Crystal	Symmetry	Case	Theory	Result	measured
La2SiO5(310)	Cmc2_1	-	G0W0 from r2SCAN, with the vacuum from r2SCAN	G0W0 ionization potential of the most stable surface 6.46 eV	-
RaSe3S4	P3	-	r2SCAN+rVV10	V/N 28.8 Å³ per atom	-
OsY3	Pnma	-	r2SCAN meta-GGA	net spin moment 0.00 Bohr magnetons per atom	-
Fe3Ni3In2N2	R-3m	(01-12) surface	r2SCAN meta-GGA	surface energy σ 1.22 J/m^2	-
SnPdIrHf2As	R3m	-	r2SCAN meta-GGA	net spin moment 0.00 Bohr magnetons per atom	-
TaHfLuN4	Pnma	-	TASK	calculated energy difference ΔEg between the smallest direct and fundamental band gaps in TASK 0.08 eV	-
BaPt4Ge12	Im-3	no spin	r2SCAN meta-GGA	formation energy -0.37 eV atom⁻¹	-
TlCl3	C2/m	-	r2SCAN+rVV10	crystal density 4.66 g/cc; energy above the lowest-energy combination of other phases -95 meV/atom; cohesion energy 2.51 eV atom⁻¹	density 4.7 g/cm³ (monoclinic), cohesive energy 2.23 eV per atom (heats of formation)